[DFT-r2SCAN] Sc2W5B7 (117) surface (No. 63): E_surf = 2.71 J/m²
[DFT-r2SCAN] Ti12Si17As7 (001) surface (No. 38): E_surf = 0.89 J/m²
[DFT (LDA)] La2Pt5B2 (112) surface (No. 123): E_surf = 1.07 J/m²
[DFT-r2SCAN] ZrTiZn4 (F-43m), (110) surface: E_surf = 1.78 J/m²
[r2SCAN+rVV10] BaGa4Se7 (11-1) surface (No. 7): E_surf = 0.52 J/m²
[DFT-r2SCAN] La2RuVO6 (001) surface (No. 14): E_surf = 1.49 J/m²
[r2SCAN+U+rVV10] CuMoO4-III (101) surface: E_surf = 0.78 J/m²
[DFT-r2SCAN] Cr4ZrN5 (101) surface (No. 12): E_surf = 1.52 J/m²
[DFT-r2SCAN] ZnBeAlPN4 (010) surface (No. 14): E_surf = 1.56 J/m²
[DFT-r2SCAN] NiCu2Au5 (041) surface (No. 55), no spin: E_surf = 1.14 J/m²
[DFT-r2SCAN] CaSc3Rh8Ga4 (321) surface (No. 221): E_surf = 1.82 J/m²
[r2SCAN+rVV10] BeCdSn2As4 (001) surface (No. 121): E_surf = 0.87 J/m²
[DFT-r2SCAN] ErScNi (101) surface (No. 62), no spin: E_surf = 1.32 J/m²
[DFT-r2SCAN] TmNb3MoS8 (001) surface (No. 63) (remark: may be polar): E_surf = 1.11 J/m²
[DFT-r2SCAN] Mg3Pt7Au4 (Cmmm), (010) surface: E_surf = 0.95 J/m²
[DFT-r2SCAN] Hf11Au6N6 (001) surface (No. 59): E_surf = 1.14 J/m²
[DFT-r2SCAN] La4Cu4O4SeS3 (P4mm), (112) surface: E_surf = 0.65 J/m²
[r2SCAN+U] Al3MoO6 (0001) surface (No. 146): E_surf = 1.47 J/m²
[DFT-r2SCAN] ZnSnSiO5 (10-1) surface (No. 11): E_surf = 1.18 J/m²
[DFT-r2SCAN] Pt4CuB2 (P-3m1), (0001) surface: E_surf = 1.57 J/m²
[r2SCAN+U] MoO3 (R3c), (11-23) surface: E_surf = 0.59 J/m²
[DFT-r2SCAN] Zn2OH(OH) (No. 31), (120) surface plane: E_surf = 0.76 J/m²
[DFT-PBEsol] Pd5Au4Sn (010) surface (No. 65): E_surf = 1.23 J/m²
[DFT-r2SCAN] Ca3Zr4O4 (01-12) surface (No. 164): E_surf = 1.36 J/m²
[r2SCAN+rVV10] CuGaCOCl4 (102) surface (No. 2) (remark: perhaps lowered by a distortion): E_surf = 0.33 J/m²
[DFT-r2SCAN] Li4ZnTeO6 (011) surface (No. 43) (remark: may be polar): E_surf = 0.95 J/m²
[r2SCAN+rVV10] Tl2CdTe4 (110) surface (No. 82): E_surf = 0.36 J/m²
[DFT-r2SCAN] Eu3Sc4O9 (R3), (01-12) surface: E_surf = 1.06 J/m²
[DFT-r2SCAN] TiAg6Al2 (I4/mmm), (001) surface: E_surf = 0.94 J/m²
[DFT-r2SCAN] RbGaSe2 (301) surface (No. 140): E_surf = 0.24 J/m²
[DFT-r2SCAN] SmCo2RuB2 (010) surface (No. 65): E_surf = 2.39 J/m²
[DFT-r2SCAN] coesite (SiO2), (010) surface plane (remark: may be polar): E_surf = 2.57 J/m² [experimental value: SiO2 (phase not stated): mean surface energy 0.307 J/m² (silica)]